Calculated properties

Within r2SCAN+rVV10, HfO2 in the monoclinic P21/c phase (film constrained in plane to the (011) net of the polar phase, biaxially strained by +1%, in its own energetically favored orientation) is found to have a mean Born effective charge of Hf of 5.16 e and a mean Born effective charge of O of -2.58 e.